Calculations on a wurtzite Al0.67Sc0.33N(0001) thin-film capacitor with its top and bottom W(110) electrodes shorted together (8 cation planes thick, ordered alloy with zigzag chains of the rarer cation, bcc W strained to fit the film, abrupt single-domain model, with 1 N added for each outermost cation at its top interface, polarized away from the top interface, at the interface that the polarization points toward) with r2SCAN+rVV10 (remark: not checked against measurements; an electrode reconstructed) yield a number of contacts per unit area between film Sc and electrode W atoms of 18.1 per nm², a d_min(Sc_film–W_electrode) of 2.80 Å and an average Sc(film)–W(electrode) bond length of 3.53 Å.